Simulation summary

Experimentally, Si3N4 (amorphous) has an electron mass of 0.5 m_e (film, approximate value). Within GFN1-xTB (tight binding), gamma-Si3N4 (Fd-3m) (-1.6% uniaxial strain along [110]) is found to have a me* of 1.03 m_0.

Within PET-OMat-S+D3(BJ) (machine-learned potential), MgPbZn4Te6 (P3m1) is found to have a volume of 31.5 Å³/atom.

Within DFT (PBEsol), TiWAl₁₀ (P312) (+0.5% (0001) biaxial strain) is found to have an out-of-plane strain ε⊥ for the (0001) orientation of -0.262 %.

AgCuZn₄ (C2/m) (-3% (100) biaxial strain) was studied in DFT (PBEsol), where its volume equals 13.5 Å³/atom.

CaVAsO₆ (P312) was studied in HSE06 hybrid DFT, where its computed minimum direct energy gap equals 3.302 eV.

Within HSE06+D3, In2TeSe (P-6m2) (P-6m2 order with 33% unlike pairs) is found to have a unit-cell edge length a of 4.178 Å, a lattice parameter c of 17.53 Å, a D_calc of 5.468 g/cm³ and a ⟨dNN⟩ of 2.735 Å.

LiCN (Cc) (external pressure of 0.5 GPa) was studied in HSE06 hybrid DFT, where its computed minimum direct energy gap equals 6.786 eV, its Voigt–Reuss–Hill shear modulus equals 7.76 GPa, its Hill-averaged Young's modulus equals 21.35 GPa, its νH equals 0.375, its aggregate compressional wave velocity VP equals 5.474 km/s and its transverse sound velocity vt of the polycrystalline aggregate equals 2.450 km/s.

Bi₂LaAlO₆ (P4/mmm) was studied in r2SCAN meta-GGA, where its DOS within ~0.2 eV of EF equals 0.061 states/eV per atom.